Simulation summary

Pb₃SnTi₂O₉ (space group Cm) by GGA-PBEsol => volume per atom 12.8 Å^3/atom
Eu₇Co₄InGa₁₂ (space group P4/m) by PBE+U => volume per atom 22.0 Å^3/atom
PTO (PbTiO₃) (space group P4mm) by MS2 => ΔH_f -2.48 eV per atom; vs measured: formation enthalpy -1198.7 kJ/mol (macedonite, 298.15 K)
germanium monosulfide (GeS), two-dimensional structure, +0.8% uniaxial strain in its plane, at right angles to a shortest lattice vector by GGA-PBE => calculated direct band gap 1.507 eV